MACE-MPA-0 (machine-learned potential) predicts that a (110)-oriented surface of NbCo2Al (P4/mmm, No. 123) (5.9 Å thin film) has a surface energy per unit area of 2.07 J/m2.
r²SCAN+D3(BJ) gives neutral antisite Sn on the Ti sublattice (Sn_Ti) in TiSnSe2Te2 (Pm, No. 6) (periodic cell with 24 atoms) an average DOS within approximately ±0.4 eV of the Fermi level of 0.338 states/eV per atom.
AM05 predicts that HfTiSi4 (Amm2, No. 38) (remark: doubtful: it includes the strain energy of another functional's geometry) has a formation energy per atom of -0.68 eV/atom.
PET-OMat-S (machine-learned potential) gives Al4SbPAs2 (Pm, No. 6) a K0 of 65 GPa.
PBE predicts that Te-site Cl (Cl_Te) (site 4 of 6) in CdZnTe2 (Pmm2, No. 25) (with 16.7% chlorine) has a unit cell dimension a of 4.579 angstrom, a unit cell dimension b of 4.624 angstrom, a cell length c of 18.47 angstrom, an average distance from the dopant site to its 4 nearest neighbors of 2.636 angstrom and a lattice volume change on a per-atom basis of -0.563 %.
revPBE+D3(BJ) gives neutral antisite Rb on the Cs sublattice (Rb_Cs) in CsRbGa2S4 (C2, No. 5) (periodic cell with 32 atoms) a computed widest gap in the density of states around EF of 2.995 eV and a computed E_gap (HOMO-LUMO) of 2.995 eV.
PBEsol gives Al-site Zn (Zn_Al) in CuAu-ordered AlGaN2 (1 out of 8) a unit cell dimension a of 3.153 angstrom, a cell length c of 4.428 angstrom, an average distance from the dopant site to its 4 nearest neighbors of 2.000 angstrom and a lattice volume change on a per-atom basis of 0.784 %.
rev-vdW-DF2 gives a sheet of TiTe2 (R3m) (1 layer) a conduction band minimum below the vacuum level of 5.33 eV.
When ZnAl2O4 (Fd-3m) is measured, the formation enthalpy is -2067 kJ/mol (cubic). MACE-MPA-0 (machine-learned potential) gives zinc aluminate spinel (Fd-3m, No. 227) a formation energy per atom of -2.78 eV/atom.
In the lab, CdF2 (fluorite, Fm-3m) shows an electron affinity of 4 eV (single crystal, photoemission yield). PBEsol+D3(BJ) gives the (111) surface of fluorite CdF2 (Fm-3m) (19.0 Å film) a conduction band minimum below the vacuum level of 5.48 eV.
LDA predicts that a two-dimensional (2D) nanosheet of Pt3SSe5 (Cm, No. 8) (1 monolayer) (remark: doubtful) has a conduction band minimum below the vacuum level of 4.45 eV.
WC predicts that a (010)-oriented surface of Nb2AsP (Pc, No. 7) (4.8 Å thin film) (remark: doubtful: it includes the strain energy of another functional's geometry) has a surface energy per unit area of 1.92 J/m2.
PBEsol gives CuMnSb (I-4m2, No. 119) a unit cell dimension a of 4.240 angstrom and a cell length c of 5.935 angstrom.
HSE06@PBE gives the (010) surface of Bi2Se3 (Pnma) (8.2 Å film) an ionization potential (IP) of 5.86 eV.
SevenNet-0 (machine-learned potential) gives a (11-20)-oriented surface of CdHgSSe (R3m, No. 160) (8.6 Å thin film) a surface energy per unit area of 0.20 J/m2.
PBEsol gives a (010)-oriented surface of RhWO2S2 (Cmmm, No. 65) (12.0 Å thin film) a surface energy per unit area of 0.74 J/m2.
AM05 predicts that a neutral interstitial H atom (H_i) in hcp palladium (P63/mmc, No. 194) (periodic cell with 36 atoms) (remark: doubtful) has an average DOS within approximately ±0.4 eV of the Fermi level of 1.609 states/eV per atom.
LDA gives a (001)-oriented surface of Zr2TaC2N (I4/mmm, No. 139) (20.5 Å thin film) an electron work function of 2.93 eV.
PBEsol gives Cr substituting for Mo in MnB2MoO6 (R-3) (1 in 4) a substitutional energy of -1.04 eV.
PBEsol predicts that S substituting for As in Rb3As (P63/mmc) (1 in 6) has an average DOS within approximately ±0.4 eV of the Fermi level of 0.143 states/eV per atom.
PBE predicts that the (100) surface of Mg4ZnS5 (C2/m) (10.6 Å film) has a computed direct band gap of 1.228 eV.
LDA gives molybdenum monophosphide (P3m1, No. 156) a unit cell dimension a of 3.191 angstrom and a cell length c of 3.157 angstrom.
vdW-DF gives vulcanite (cupric telluride) an average DOS within approximately ±0.4 eV of the Fermi level of 0.369 states/eV per atom.
MACE-MPA-0 (machine-learned potential) predicts that CaYAgGe (C2/m, No. 12) (remark: without LO-TO splitting) has a top zone-centre optical mode of 185 1/cm.
optB88-vdW gives Nb-site Zr (Zr_Nb) in niobium disilicide (P3112, No. 151) (1 out of 9) an average DOS within approximately ±0.4 eV of the Fermi level of 0.302 states/eV per atom.
MACE-MPA-0 (machine-learned potential) gives SnOS (P213) a mean atomic volume of 16.0 Å^3/atom.
PET-OMAD-S (machine-learned potential) gives the (11-20) surface of PTaC2 (R3m) (12.1 Å film) (remark: doubtful: the cells may differ in a second way, such as a distortion that only some of them made, so their differences needn't come from the stated change) a surface energy per unit area of 1.66 J/m2.
PBE predicts that L11 PtCu (R-3m, No. 166) has a formation energy per atom of -0.16 eV/atom.
PBE gives the (111) surface of Mn3Ge (Pm-3m) (4.1 Å film) (remark: doubtful: it includes the strain energy of another functional's geometry) a surface energy per unit area of 1.63 J/m2.
PBE gives a (100)-oriented surface of palladium diselenide (Pa-3, No. 205) (6.2 Å thin film) (remark: doubtful: it includes the strain energy of another functional's geometry) a surface energy per unit area of 0.01 J/m2.
PBEsol gives a (111)-oriented surface of bcc elemental chromium (11.4 Å thin film) an average DOS within approximately ±0.2 eV of the Fermi level of 1.005 states/eV per atom.
PBE predicts that a (110)-oriented surface of YScN2 (P4/mmm, No. 123) (21.3 Å thin film) has a conduction band minimum below the vacuum level of 3.16 eV.